Computed values

r²SCAN predicts that P-for-Ti substitutional defect at the coincidence heterointerface between C54 TiSi2(001) and Ta-terminated WC-type TaN(0001) (substituting for Ti 1.8 Å from the interface plane, one solute atom per 1.38 nm², matched at 7:19 surface cells, rotated by 4.2°, TaN strained by -1.2% and -1.8%, with a the shortest axis and c the longest) (remark: not checked against measurements; an idealized interface, with no sites tried inside the TaN; the host has moments that may be an artifact) has a solute segregation energy, referenced to a substitutional site in bulk TiSi2 (negative values favour segregation) of -3.64 eV. rev-vdW-DF2 gives the band of the antisymmetric N-C stretch of CH3 bonded to N (mixed with the rock of CH3 bonded to N; one mode per cell) at the reacting site before the step NMe2* → NMe* + CH3* (earlier: NMe2 is adsorbed alone) on uncovered (0001) face of ruthenium (1.0 nm² cell) (remark: such values missed their lab check in r2SCAN+rVV10) an ω_harm of 1105 cm^-1.